Simulation summary

Formula & Symmetry & Method & Result \\
\hline
Mn$_3$Ni & I4/mmm & r²SCAN & second-order elastic constant C$_{11}$ 214 GPa; second-order elastic constant C$_{12}$ 28.7 GPa; second-order elastic constant C$_{13}$ 88.5 GPa; second-order elastic constant C$_{33}$ 149 GPa; second-order elastic constant C$_{44}$ 107 GPa; second-order elastic constant C$_{66}$ 22.6 GPa \\
Ce(CO3)2 & I-42d & r²SCAN & average Bader volume of Ce 15.1 Å3; average Bader volume of C 3.2 Å3; average Bader volume of O 13.9 Å3 \\
Y$_{10}$Ge$_3$Sb$_3$ & P$\bar{6}$2m & r²SCAN & bulk modulus B 72 GPa \\
Hg$_2$TcF$_6$ & P$\bar{1}$ & r²SCAN & electron effective mass m* 0.76 mₑ \\
ThPu$_2$Se$_3$ & C2/m & r²SCAN+rVV10 & net magnetic moment μ 0.0 μB/atom \\
K$_4$MgZnSn$_2$ & C2/m & r²SCAN & average Bader volume of K 26.4 Å3; average Bader volume of Mg 18.7 Å3; average Bader volume of Zn 37.2 Å3; average Bader volume of Sn 67.4 Å3 \\
YNiTe$_2$ & P2/m & HSE06 & largest sphere-integrated Ni moment magnitude 0.87 μ_B \\
GdSc(BO3)2 & R-3 & HSE06 & theoretical minimum direct band gap 6.43 eV \\
AgSbTe & C2/m & r²SCAN+rVV10 & width of the energy range where the principal components of Re ε differ in sign 0.00 eV; avg. Im ε$_{inter}$ for λ from 800 to 2500 nm 37 \\
KCuNpS$_3$ & Cmcm & r²SCAN & average net Bader charge per K atom 0.84 e; average net Bader charge per Cu atom 0.46 e; average net Bader charge per Np atom 1.99 e; average net Bader charge per S atom -1.10 e \\
NiSnF$_4$ & C2 & r²SCAN+U+rVV10 & volume dependence of the magnetic moment, ∂ln m/∂ln V 0.02; bulk modulus under hydrostatic loading 36.1 GPa \\
Hf$_3$TiSb$_2$P$_2$ & P3m1 & r²SCAN & ρ × λ (worst axis) 56.1 ×10⁻¹⁶ Ω m² \\